- GaAl2N3 (space group #164): r²SCAN lowest ω_opt(Γ) (< 0 if imaginary) 161.3 cm⁻¹, orientation-averaged phonon thermal conductivity at room temperature 22.13 W/m-K, lattice thermal conductivity κ⊥ (normal to c) at room temperature 22.98 W/m-K, lattice thermal conductivity in the c direction at room temperature 20.44 W/m-K, mean κ_lat of the monoisotopic crystal at room temperature 22.28 W/m-K
- LaOs2Al2B (space group P4/mmm): GGA-PBEsol bulk modulus B 161 GPa
- GaAl3BAs5 (space group #160), -1.5% biaxial strain parallel to (0001): r²SCAN lowest ω_opt(Γ) (< 0 if imaginary) 51.51 cm⁻¹
- NiAlGe (space group F-43m), +2.4% uniaxial strain along [110]: HSEsol calculated energy gap 0.00 eV
- ordered Cd0.25Hg0.75O (space group #6), -2% biaxial strain parallel to (010): PET-MAD-S 1.6+D3(BJ) (machine-learned potential) atomic volume 14.9 Å^3/atom
- In5GaN2Bi4 (space group C2): GGA-PBEsol (remark: doubtful) electronic DOS in a window of about ±0.4 eV centered on the Fermi energy 0.390 states/eV per atom
- La2IrAg (space group #11): r2SCAN+rVV10 (remark: doubtful: it includes the strain energy of another functional's geometry) E_f -0.61 eV per atom
- FePtNi (space group #107), +2.4% biaxial strain parallel to (110): HSE (remark: doubtful: it relaxed to a cell whose proportions differ from the given one's by over 8%) lowest ω_opt(Γ) (< 0 if imaginary) 123.2 cm⁻¹